Hf5InN4 (Pm) by rVV10 -> aggregate compressional wave velocity VP 4.849 km/s, S-wave velocity of the polycrystalline material 2.781 km/s, θD from the mean sound velocity 376.0 K
Al3PAs2 (Cmc2_1, #36) by PBEsol -> aggregate compressional wave velocity VP 6.291 km/s, S-wave velocity of the polycrystalline material 3.485 km/s, θD from the mean sound velocity 412.6 K
LaMnCo2 (R-3m, #166) by PBEsol -> aggregate compressional wave velocity VP 4.376 km/s, S-wave velocity of the polycrystalline material 2.178 km/s, θD from the mean sound velocity 282.9 K
ordered CsMn2Se1.5S0.5 (Amm2, #38) by PBEsol (remark: not the ground state) -> aggregate compressional wave velocity VP 4.266 km/s, S-wave velocity of the polycrystalline material 2.464 km/s, θD from the mean sound velocity 298.4 K
K2SF6 (Fm-3m, #225) by PET-MAD-S 1.6 (machine-learned potential) -> aggregate compressional wave velocity VP 3.726 km/s, S-wave velocity of the polycrystalline material 2.051 km/s, θD from the mean sound velocity 276.7 K
Zr8SnGe3 (I4mm) by PBEsol -> aggregate compressional wave velocity VP 5.033 km/s, S-wave velocity of the polycrystalline material 2.583 km/s, θD from the mean sound velocity 316.2 K
ordered Al0.5Ga0.5VO4 (C2/m, #12) by PBEsol -> aggregate compressional wave velocity VP 6.915 km/s, S-wave velocity of the polycrystalline material 3.978 km/s, θD from the mean sound velocity 588.8 K
TaW2Mo (F-43m, #216) by PET-OMAD-S (machine-learned potential) -> aggregate compressional wave velocity VP 4.831 km/s, S-wave velocity of the polycrystalline material 2.416 km/s, θD from the mean sound velocity 320.2 K
Sc4Hf2AlInC2 (I4/mmm) by HSE06 -> aggregate compressional wave velocity VP 6.341 km/s, S-wave velocity of the polycrystalline material 3.980 km/s, θD from the mean sound velocity 496.5 K
Ir2BiSbP2 (P2_1, #4) by PBEsol -> aggregate compressional wave velocity VP 4.973 km/s, S-wave velocity of the polycrystalline material 2.869 km/s, θD from the mean sound velocity 355.6 K
SrPtZn2Ga (Imm2, #44) by PBEsol -> aggregate compressional wave velocity VP 3.601 km/s, S-wave velocity of the polycrystalline material 1.743 km/s, θD from the mean sound velocity 216.1 K
NiSnGe (F-43m, #216) by PET-OMat-S (machine-learned potential) -> aggregate compressional wave velocity VP 3.850 km/s, S-wave velocity of the polycrystalline material 1.435 km/s, θD from the mean sound velocity 184.2 K
Pd3CuAg2 (P-3m1, #164) by PBEsol -> aggregate compressional wave velocity VP 4.279 km/s, S-wave velocity of the polycrystalline material 1.700 km/s, θD from the mean sound velocity 233.5 K
Ba3Mg3Pd3Zn2Cd (Cm, #8) by PBEsol -> aggregate compressional wave velocity VP 3.316 km/s, S-wave velocity of the polycrystalline material 1.722 km/s, θD from the mean sound velocity 193.5 K
ordered Hf0.5Zr1.5In (P-3m1, #164) by HSE06 -> aggregate compressional wave velocity VP 4.563 km/s, S-wave velocity of the polycrystalline material 2.485 km/s, θD from the mean sound velocity 293.9 K
TaRuFe4 (F-43m) by MACE-MPA-0 (machine-learned potential) -> aggregate compressional wave velocity VP 4.950 km/s, S-wave velocity of the polycrystalline material 2.692 km/s, θD from the mean sound velocity 381.7 K